DFT results

Compound; Space group; expt.; Functional; E_form [eV per atom]
lithium orthophosphate; P4̄3m; Li3PO4 (phase not stated): formation enthalpy = -2095.8 kJ/mol (298.15 K); r²SCAN; -2.6
AgRaSH; P4/nmm; -; r²SCAN; -0.9